First-principles data

Task: estimate the GGA-PBEsol result for tetragonal BaO2 (I4/mmm).
Answer: hole mass (harmonic mean over directions) 2.833 m_e

Q: What does GGA-PBE give for copper indium tungsten oxide (CuInW2O8) (P2, no. 3) (+2% strain along the [001] axis, no transverse cell relaxation) (remark: doubtful)?
A: The hole mass (harmonic mean over directions) is 2.885 m_e.

Task: estimate the DFT-LDA result for yttrium scandium gallium nitride (YScGaN3) (Imm2, no. 44) (at 5 gigapascals).
Answer: hole mass (harmonic mean over directions) 0.523 m_e

Task: estimate the GLLB-SC result for cadmium zinc selenide (Cd3ZnSe4) (Cm, no. 8).
Answer: hole mass (harmonic mean over directions) 0.293 m_e

Q: What does mBJ give for MgGeO3 (P4mm, no. 99) (remark: doubtful)?
A: The hole mass (harmonic mean over directions) is 1.293 m_e.

Task: estimate the optB88-vdW result for scandium aluminum niobium oxide (ScAlNb2O8) (C222, no. 21) (remark: doubtful).
Answer: hole mass (harmonic mean over directions) 3.590 m_e

Q: What does PBE+D3 give for Na3SbSeS3 (R3m, no. 160) (-0.75% isotropic strain within the (0001) plane)?
A: The hole mass (harmonic mean over directions) is 0.938 m_e.

Q: What does GGA-PBE give for calcium lead hafnium oxide (CaPbHf2O6) (Amm2, no. 38)?
A: The hole mass (harmonic mean over directions) is 0.589 m_e.

Q: What does GGA-PBEsol give for GeTiO4 (Cmmm, no. 65)?
A: The hole mass (harmonic mean over directions) is 1.657 m_e.

Task: estimate the r²SCAN result for lanthanum yttrium lutetium oxide (La2Y3LuO9) (Cm, no. 8) (remark: doubtful).
Answer: hole mass (harmonic mean over directions) 6.650 m_e

Task: estimate the r2SCAN+D3(BJ) result for ScB5N6 (P-62m) (remark: doubtful).
Answer: hole mass (harmonic mean over directions) 2.443 m_e

Task: estimate the WC result for Ba3Ti2SnO9 (Cmmm).
Answer: hole mass (harmonic mean over directions) 1.194 m_e

Task: estimate the r²SCAN result for cubic Cs3Sb.
Answer: hole mass (harmonic mean over directions) 0.811 m_e

Q: What does GGA-PBE give for scandium aluminum nitride (ScAlN2) (P3m1, no. 156) (at 20 gigapascals)?
A: The hole mass (harmonic mean over directions) is 0.410 m_e.

Task: estimate the GGA-PBE result for aluminum indium gallium nitride (AlInGa4N6) (Cm, no. 8) ([100]–[010] shear strain: +2.25%).
Answer: hole mass (harmonic mean over directions) 0.440 m_e, energy relative to the unstrained cell 1.837 meV/atom and shear stress 2.150 GPa

Q: What does r²SCAN give for Li8GeO6 (P63cm, no. 185) (uniaxially strained by +1.5% along [1-100])?
A: The hole mass (harmonic mean over directions) is 2.343 m_e, the energy relative to the unstrained cell is 0.839 meV/atom and the uniaxial stress, positive in tension is 1.914 GPa.

Task: estimate the r²SCAN result for calcium tin oxide (Ca3Sn2O7) (Cmcm, no. 63).
Answer: hole mass (harmonic mean over directions) 1.837 m_e

Task: estimate the rSCAN result for Zn4MgS3Se2 (R3m, no. 160) (-2.4% biaxial (0001) strain at constant perpendicular cell length).
Answer: hole mass (harmonic mean over directions) 0.420 m_e

Task: estimate the GGA-PBEsol result for Cd5MgSe3Te3 (P3m1, no. 156).
Answer: hole mass (harmonic mean over directions) 0.179 m_e

Q: What does GGA-PBEsol give for calcium titanium tin oxide (Ca2TiSnO6) (P4mm, no. 99) (fixed Pb2TiSnO6 cell) (remark: doubtful)?
A: The hole mass (harmonic mean over directions) is 1.599 m_e.

Q: What does GGA-PBE give for lithium hafnium oxide (Li2HfO3) (C2/c, no. 15) (remark: doubtful)?
A: The hole mass (harmonic mean over directions) is 1.232 m_e.

Q: What does GFN1-xTB (tight binding) give for 24R-SiC (-3% isotropic strain within the (0001) plane)?
A: The hole mass (harmonic mean over directions) is 1.079 m_e.
In experiments on unstrained SiC (6H, P63mc), the hole mass is 1 m_e.

Task: estimate the DFT-LDA result for GeS2 (P6222, no. 180).
Answer: hole mass (harmonic mean over directions) 1.085 m_e

Q: What does GGA-PBE give for CaYGaO4 (I4mm)?
A: The hole mass (harmonic mean over directions) is 1.443 m_e.